Computed values

## electron-induced dipolar dissociation of gaseous CrO2(OH)2 into CrO2(OH)⁺ and OH⁻
B2GP-PLYP-D3(BJ)//ωB97X-D3(BJ) results
remark: not checked against measurements
thermochemical threshold energy at 0 K: 11.63 eV

## gas-phase dissociative ionization e⁻ + MoCpH(CO) → MoCp(CO) + H⁺ + 2 e⁻
r2SCAN-D4//ωB97X-D3(BJ) results
remark: not checked against measurements; a ground state's spin is unsure
thermochemical threshold energy at 0 K: 16.29 eV

## gas-phase DI process e⁻ + W(CO)2(NO) → 2e⁻ + W(CO)(NO)⁺ + CO
r2SCAN-D4//ωB97X-D3(BJ) results
remark: not checked against measurements; a ground state's spin is unsure
thermochemical threshold energy at 0 K: 9.80 eV

## gas-phase dissociative electron attachment e⁻ + SiCl2(PMe3) → SiCl2⁻ + PMe3
ωB97M-V//ωB97X-D3(BJ) results
remark: not checked against measurements
thermochemical threshold energy at 0 K: -0.05 eV

## gas-phase dissociative ionization e⁻ + Hf(NMe2)3(OEt) → Hf(NMe2)3⁺ + OEt + 2 e⁻
r2SCAN-D4//ωB97X-D3(BJ) results
remark: not checked against measurements; a structure keeps a stray imaginary mode
thermochemical threshold energy at 0 K: 10.27 eV

## gas-phase ion-pair formation e⁻ + TiCl3(NHMe) → TiCl2(NHMe)⁺ + Cl⁻ + e⁻
ωB97M-V//ωB97X-D3(BJ) results
remark: not checked against measurements
thermochemical threshold energy at 0 K: 8.28 eV

## the gas-phase dissociative electron attachment e⁻ + In(O2CH)2 → In(O2CH)⁻ + O2CH
B2GP-PLYP-D3(BJ)//ωB97X-D3(BJ) results
remark: not checked against measurements
thermochemical threshold energy at 0 K: 1.97 eV

## dissociative ionization of gaseous Si(NH2) to Si + NH2⁺ + 2 e⁻ by electron impact
B2GP-PLYP-D3(BJ)//ωB97X-D3(BJ) results
remark: not checked against measurements
thermochemical threshold energy at 0 K: 15.42 eV